We ran PBE0 on Nb-site Cu in Ba3SrNb2O9 (P-3m1, No. 164) (site fraction 1/4) and found that its theoretical largest spacing between adjacent energy levels near the Fermi level is 3.044 eV and its theoretical energy separation between the highest filled and lowest empty states is 2.234 eV. We ran hybrid DFT (HSE06) on Nb3Mo3CuAl (R3) and found that its electronic DOS in a window of about ±0.4 eV centered on the Fermi energy is 0.784 states/eV per atom. When a neutral Al vacancy defect in Mg5PdAl (P4/mmm, No. 123) (vs. pure elements, 56 atoms/cell) is calculated with hybrid DFT (HSE06) (remark: doubtful: it includes the strain energy of another functional's geometry), the formation energy E_f is 0.84 eV. When CaPd4Ga2Al (R-3m, No. 166) is calculated with DFT (PBEsol) (remark: without LO-TO splitting), the highest optical phonon frequency at Γ is 382 cm-1.